Within GGA-PBE, tetragonal Nb4TiN5 (I4/mmm, tetragonal) is found to have a density of states within about 0.2 eV of the Fermi level of 0.460 states/eV per atom.
Within GGA-PBE, cubic Ag3Fe (Fm-3m, cubic) is found to have a density of states within about 0.2 eV of the Fermi level of 0.787 states/eV per atom, a mean Fermi velocity of 3.965 10⁵ m/s, a spin polarisation near the Fermi level of -62.34 % and a largest spin moment on one atom of 2.969 μB.
trigonal GeWS3Se (P3m1, trigonal) was studied in GGA-PBEsol, where its density of states within about 0.2 eV of the Fermi level equals 0.335 states/eV per atom.
Within vdW-DF-cx, NiAs-type MoN (P6_3/mmc, hexagonal) (+4.5% biaxial (0001) strain at constant perpendicular cell length) is found to have a density of states within about 0.2 eV of the Fermi level of 0.544 states/eV per atom and a mean Fermi velocity of 6.094 10⁵ m/s.